{"formula": "monoclinic scandium molybdenum carbide (Sc2Mo2C3)", "sg": "C2/m, no. 12", "case": "(001) face, 10.3 Å film", "xc": "TASK", "vacuum work function [eV]": 3.52}
{"formula": "monoclinic Ca2Fe2Ge2N", "sg": "C2/m, no. 12", "case": "(010) face, 3.9 Å film", "xc": "HSE06 hybrid DFT", "vacuum work function [eV]": 3.69}